Simulation summary

When atomic Cl on the (110) facet of CoAl terminated by both Al and Co, precovered with 13.2 Al per square nanometre (surface cell area 0.91 nm²) is calculated with RPBE//rev-vdW-DF2 (remark: the same calculation in rev-vdW-DF2 missed its lab check on clean surfaces; the surface itself rearranges), the adsorption energy (negative if bound) is -3.59 eV and the change in adsorption energy from the clean surface (positive if weaker) is -0.35 eV. We ran RPBE//rev-vdW-DF2 on the elementary step MoOI* + * → MoI* + O* on Mo5Si3(110) with Si termination and found that its activation barrier from the adsorbed reactant is 0.42 eV. When an N atom (bonded to 3 Si at 1.74 to 1.78 Å; 4.3 Å from the defect's centre; 4.5 Å into the amorphous Si3N4 from the interface) at an N vacancy (charge +1; 1.6 Å into the amorphous Si3N4 from the interface) in a stack of Si3N4-on-silicon system with (001) substrate orientation is calculated with HSE06 hybrid DFT (remark: one small model of the interface), the intrinsic-atomic-orbital (IAO) charge of N (ground state) is -1.07 e. When randomly placed Mg atoms on Ta sites in Ta in Im-3m (6.0 per 100 lattice sites) is calculated with DFT (PBEsol), the root-mean-square displacement of the atoms from their lattice sites is 0.05 Å and the largest principal strain against the perfect crystal at equal volume (in any cell, uncertain by up to 2 points) is 0.3 %. We ran harmonic transition-state theory on optB88-vdW//rev-vdW-DF2 on the reaction HI* → H* + I* on Ru(0001) precovered with 3.1 Me-amd per nm² (1.59 nm² cell, Me-amd: N,N'-dimethylacetamidinate) (remark: the same calculation in rev-vdW-DF2 missed its lab check on clean surfaces' barriers; the saddle is mainly another motion than the bond's breaking) and found that its log10 of the forward rate constant in s⁻¹ (200 °C) is 7.9, its log10 of the forward rate constant in s⁻¹ (300 °C) is 8.7, its log10 of the forward rate constant in s⁻¹ (400 °C) is 9.2 and its log10 of the backward rate constant in s⁻¹ (300 °C, per site at unit coverages) is -9.0. We ran HSE06-D3(BJ)//r²SCAN+rVV10 on the etch step (*Ge)(*Si)GeCl2 + HCl(g) → (*Ge)GeCl3 + *SiH (HCl breaking the Ge-Si back bond; once the site has reacted with 1 Cl2) on Cl/Si0.5Ge0.5(100)-(2×1) at a coverage of one Cl on each dimer atom (Ge with initial-state bonds to Cl at 2.18 and 2.27 Å, to Si at 2.44 Å and to Ge at 2.52 Å, 2.44 Å bond cleaving, in a 1.22 nm² cell) (remark: includes the strain of a crowded layer; its k-points omit Γ, so the gap may be too wide; one random arrangement of the alloy) and found that its calculated gap of the thin slab with its surface states (before the step) is 1.84 eV, its highest occupied level of the slab (before the step, relative to vacuum) is -6.55 eV, its lowest unoccupied level of the slab (before the step, relative to vacuum) is -4.70 eV, its calculated gap of the thin slab with its surface states (after the step, with any gaseous product gone) is 1.90 eV, its highest occupied level of the slab (after the step, with any gaseous product gone, relative to vacuum) is -6.69 eV and its lowest unoccupied level of the slab (after the step, with any gaseous product gone, relative to vacuum) is -4.79 eV. We ran DFT-LDA on P-substituted zinc blende AlN (4.17% of anion sites) (no external stress, supercell composition Al48P2N46) (remark: not checked against measurements) and found that its lattice constant a is 4.386 Å. We ran r²SCAN+rVV10 on an unsupported (111) nanosheet of 5 cation layers taken from the cubic P-43m polymorph of ZrO2 (at a biaxial strain of -4.5%, bare, with symmetry imposed) (remark: not checked against measurements; keeps its phase only while its symmetry is held; the k-mesh can miss a band edge) and found that its ionisation energy (polarization's positive face) is 7.64 eV, its ionisation energy (polarization's negative face) is 7.27 eV, its electron affinity (polarization's positive face) is 3.24 eV, its electron affinity (polarization's negative face) is 2.87 eV and its calculated band gap (counting any surface states) is 4.40 eV. We ran HSE06 (partly with r²SCAN force constants) + T-matrix and Boltzmann transport on a substitutional Ca impurity at the C site in 4H-SiC (4H stacking, hexagonal C position, Q = +2, Ca relaxed off-centre, free-carrier scattering not included, orientation-averaged) (remark: the same calculation in r2SCAN missed its lab check on dopants that give free carriers; the defect's scattering is probably a little low; may not be converged in the phonon mesh; rough, as it's largely extrapolated to long waves; rough, as its electronic state depends on the k-points) and found that its lattice thermal conductivity at 300 K (1e21 defects/cm³) is 54.1 W/(m K). We ran r2SCAN meta-GGA on Pt-for-Zr substitution in amorphous Ru50Zr50 (averaged over the different sites) (remark: not checked against measurements; a learned potential made the glass; only 1 site gave a value) and found that its substitution energy (against bulk Pt and bulk Zr) is 0.51 eV. We ran r²SCAN ΔSCF on r²SCAN+rVV10 geometries on an O atom (bonded to O, and to As of the surface) of intact adsorbed O3 on bare GaAs(110) (coverage 0.74 per nm²) (remark: not checked against measurements; at best metastable, as a reacted form is lower; a bond of the surface opens; less sure, as electrons probably drifted into a level that the hole pulls down) and found that its core-level O 1s binding-energy shift (relative to O bonded to O in gaseous O3) is -4.67 eV and its final-state (screening) part of the O 1s shift (relative to O bonded to O in gaseous O3) is -3.58 eV. When a substitutional Ir impurity at the Mo site in rhombohedral MoS2 is calculated with r²SCAN+rVV10, the Bader charge of the Ir atom (defect charge +1) is 0.40 e and the Bader charge of the Ir atom (defect charge 0) is 0.42 e. When the reaction SiH4* → SiH3* + H* on Ir(211) precovered with 14.6 F per nm² (1.09 nm² cell) is calculated with rev-vdW-DF2 (remark: this method missed its lab check on clean surfaces' barriers; the layer rearranges into a lower form than its reference; it may split as it lands; the layer has a lower arrangement that the search missed; counts from the reactant's rearranged layer; the top may be too high, as its layer is in a higher form than the reactant's; the barrier may be too low, as DFT didn't follow the whole path), the activation barrier from the adsorbed reactant is 0.94 eV. When gaseous HfF4(AsH3) (name: (arsine)tetrafluorohafnium) is calculated with CCSD(T)//ωB97X-D3(BJ) (remark: not checked against measurements), the vertical ionization energy is 11.56 eV, the adiabatic ionization energy (the cation is in loosely held pieces) is 9.61 eV, the adiabatic electron affinity is 0.28 eV and the anion vertical detachment energy is 1.44 eV. We ran HSE06 on r²SCAN geometries on an O atom (of a hydroxyl; neighbours Ga at 1.89 Å (which has 4 O), Ga at 2.03 Å (6 O); H at 0.974 Å; 0.97 Å from the defect) at interstitial H (charge +1; as a hydroxyl; nearest metals Ga at 2.3 Å, Ga at 2.5 Å, Ga at 2.5 Å, Ga at 2.7 Å and Ga at 3.2 Å) in amorphous In-Ga mixed oxide with a molar In-to-Ga ratio of 1:5 (remark: such values missed their lab check; a learned potential made the glass; the sign means little, as η is near 1) and found that its quadrupole coupling C_Q of ¹⁷O is 7.05 MHz and its field-gradient asymmetry η is 0.78. We ran r2SCAN meta-GGA on S on O's site next to Sr on Hf's site in monoclinic HfO2 in P21/c (charge +2, on the O site with 3 Hf at 2.04 to 2.14 Å, atom: O with 1 S at 1.65 Å, 2 Hf at 2.10 to 2.39 Å and 1 Sr at 2.44 Å, 1.6 Å from the defect) and found that its Bader charge of O (ground state) is -1.28 e and its change in the Bader charge of O (from the perfect crystal) is 0.01 e. When vacancy-mediated diffusion of substitutional Ag paired with a vacancy on the Al sublattice along the Σ3 (112)[1-10] symmetric tilt boundary of CsCl-type IrAl is calculated with RPBE (remark: not checked against measurements), the migration barrier (along [1-10]) is 2.24 eV. When low-density a-SiO2 with one extra La atom (EF = E_CBM − Eg/2) is calculated with r2SCAN meta-GGA (remark: not checked against measurements; the glass is a bond-switching model; a higher charge may be more stable), the most stable charge state is 1 e. We ran HISS on a substitutional Cu impurity at the Zn site next to an O vacancy in B4 ZnO (net spin moment: 0 μB for charge +1, 1 μB for charge 0) (remark: one charge is never the lowest (negative U)) and found that its mass-weighted displacement ΔQ between the charge states (+1/0) is 10.69 amu^½ Å and its largest displacement of an atom between the charge states (+1/0) is 0.75 Å. We ran DD-r²SCAN on a substitutional S impurity at the O site in rutile SnO2 in P4_2/mnm (spin-polarized, total moment 0 μB at charge state +6 and 1 μB at charge state +5, not the lowest-energy structure but a metastable one at charge state +5) (remark: it has rearranged away from the named sites; one charge is never the lowest (negative U); the same atoms are lower as another defect; an unsure charge correction; one vibration describes it poorly; from an extrapolated curve; such barriers missed their lab check, and real ones can be far lower) and found that its Marcus capture barrier (electron capture at charge +6) is 0.12 eV and its Marcus capture barrier (hole capture at charge +5) is 0.03 eV. When the gas-phase dissociative ionization e⁻ + IrCp(vtms)(CO) → Ir(vtms)(CO)⁺ (rearranged) + Cp + 2 e⁻ (vtms: vinyltrimethylsilane) is calculated with ωB97M-V//ωB97X-D3(BJ) (remark: not checked against measurements), the thermochemical threshold energy at 0 K is 10.76 eV. We ran r²SCAN-D4//ωB97X-D3(BJ) on the gas-phase dissociative ionization e⁻ + MoO2Cl2(thf) → MoO2Cl2⁺ + THF + 2 e⁻ (thf: tetrahydrofuran) (remark: not checked against measurements) and found that its thermochemical threshold energy at 0 K is 11.90 eV. We ran RPBE on C2H4 on θ-TaN(0001), clean Ta-terminated slab (coverage 1.12 × 10¹⁴ cm⁻², molecular state) (remark: the same calculation in r2SCAN+rVV10 missed its lab check; the surface is metastable, as it has a lower form) and found that its adsorption energy (negative if bound) is -1.72 eV. We ran rev-vdW-DF2 on Mo(CO)6 adsorbed on Mo(321) precovered with 10.8 H per nm² (1.67 nm² cell) (remark: this method missed its lab check on clean surfaces; it may split as it lands; an adsorbed state may be short-lived) and found that its change in adsorption energy from the clean surface (positive if weaker) is 1.68 eV. When one In atom on free-standing monolayer 1H-MoS2 with O in place of both S atoms of one column is calculated with HSE06+rVV10 on r²SCAN+rVV10 geometries (remark: not checked against measurements), the barrier to pass through the sheet from where it lands is 5.88 eV. When the elementary step CH3CCHCCH3* + * → CH3CCHCCH2* + H* on NiAl(100) with Al termination is calculated with harmonic transition-state theory on RPBE//rev-vdW-DF2, the log10 of the forward rate constant in s⁻¹ (200 °C) is 0.3, the log10 of the forward rate constant in s⁻¹ (300 °C) is 2.5, the log10 of the forward rate constant in s⁻¹ (400 °C) is 4.0 and the log10 of the backward rate constant in s⁻¹ (300 °C, per site at unit coverages) is 3.8. We ran RPBE//r²SCAN+rVV10 on the reaction ZrI* + F* + HI(g) → ZrI2* + HF(g) at a top Zr atom (originally bonded to 6 F) on amorphous ZrF4 (a-ZrF4) (1.39 nm² surface cell) (remark: not checked against measurements; one site of one small amorphous model) and found that its reaction energy of the ligand's uptake is 1.13 eV. When gaseous SbMe2(OSiMe3) (name: dimethyl(trimethylsiloxo)antimony) is calculated with binary-encounter-Bethe (BEB) theory on Hartree-Fock orbitals with an ωB97M-V threshold (remark: not checked against measurements), the total electron-impact ionization cross section at 10 eV is 0.372 Å², the total electron-impact ionization cross section at 12 eV is 1.09 Å², the total electron-impact ionization cross section at 15 eV is 2.91 Å², the total electron-impact ionization cross section at 20 eV is 8.31 Å², the total electron-impact ionization cross section at 30 eV is 15.9 Å² and the total electron-impact ionization cross section at 50 eV is 22.0 Å². We ran LAK on r²SCAN geometries on an O atom (bonded to 3 Ga; 3.46 Å from the defect) at an O vacancy (charge +2; the missing O was bonded to 2 Ga and 1 Zn; nearest metals Ga at 1.6 Å, Ga at 2.4 Å, Zn at 2.7 Å, Ga at 3.0 Å and Ga at 3.5 Å) in amorphous InGaZnO_x (In/Ga/Zn molar ratio 1/4/1) (remark: such values missed their lab check; a learned potential made the glass; includes a lasting rearrangement of the glass) and found that its quadrupole coupling C_Q of ¹⁷O is 5.65 MHz. We ran r2SCAN meta-GGA on a freestanding nanowire (growth direction [0001], diameter 1.07 nm) of Ti in P6_3/mmc (24 atoms per unit cell, T = 300 K, transport along the wire axis) (remark: not checked against measurements; magnetic here, unlike the bulk, perhaps spuriously; functionals differ widely on its moments) and found that its ballistic conductance (Fermi level shifted by -0.2 eV) is 5.92 G₀, its ballistic conductance (Fermi level shifted by -0.1 eV) is 3.49 G₀, its ballistic conductance (Fermi level shifted by +0.1 eV) is 6.23 G₀ and its ballistic conductance (Fermi level shifted by +0.2 eV) is 7.84 G₀. We ran rev-vdW-DF2 on an ordered monolayer of the phosphonic acid C12H11O3P (R-PO(OH)2 → RPO3H* + ½ H2, R = biphenyl-4-yl) on clean Ni(111) (molecular coverage 3.21 nm⁻², 1 per periodic cell) (remark: not checked against measurements; uncertain by about 0.2 μB) and found that its change in the ferromagnetic slab's spin moment on coating is 0.3 μB per molecule. When an O atom (neighbours In at 2.13 Å (which has 5 O), In at 2.29 Å (5 O), In at 2.32 Å (6 O), In at 2.33 Å (5 O); 2.4 Å from the defect) at an O vacancy (charge 0; the missing O was bonded to 3 In; nearest metals In at 1.9 Å, In at 1.9 Å, In at 2.5 Å, In at 3.0 Å and Ga at 3.4 Å) in amorphous InGaZnO_x (In/Ga/Zn molar ratio 3/2/1) (1 eV line broadening, absolute energy scale set by the measured peak of ZnO) is calculated with r²SCAN with a full core hole (remark: such values missed their lab check; a learned potential made the glass), the onset of the O K-edge absorption (where the cross-section reaches 0.25 Mb) is 531.07 eV, the centroid of the O K-edge absorption (over 528 to 548 eV) is 537.98 eV, the peak energy of the O K-edge absorption (1st of 5 peaks) is 532.4 eV, the peak energy of the O K-edge absorption (2nd of 5 peaks) is 535.3 eV, the peak energy of the O K-edge absorption (3rd of 5 peaks) is 537.8 eV and the peak energy of the O K-edge absorption (4th of 5 peaks) is 541.0 eV.